Formula & Symmetry & System & Functional & Result \\
\hline
SnGeSi$_{2}$O$_{8}$ & Immm & under +3% shear between [001] and [100] & PBEsol & electron effective mass 0.30 m_e \\
InGa$_{2}$AlO$_{6}$ & Cm & +1.5% biaxial (010) strain at constant perpendicular cell length & HSE06@PBE & calculated band gap 3.36 eV \\
In$_{3}$GaN$_{4}$ & Pm & under +1.5% shear between [001] and [010] & r2SCAN+D4 & energy relative to the unstrained cell 0.648 meV/atom; shear stress 0.956 GPa \\
AuScTi$_{2}$O$_{6}$ & Pmm2 & - & PBEsol & calculated band gap 1.26 eV \\
AlBN$_{2}$ & C2/m & - & HSE06@PBE & calculated band gap 4.29 eV \\
ScInN$_{2}$ & R$\bar{3}$m & +0.75% [0001] uniaxial strain & PBEsol & calculated smallest direct gap 2.201 eV \\
BaSrZr$_{2}$O$_{6}$ & I$\bar{4}$2m & - & PBEsol & lattice constant a 5.812 Å; lattice constant c 8.364 Å; density 5.918 g/cm³; mean distance to the nearest neighbour 2.209 Å \\
HfTaCN & P3m1 & - & PBE & volume 11.5 Å³/atom \\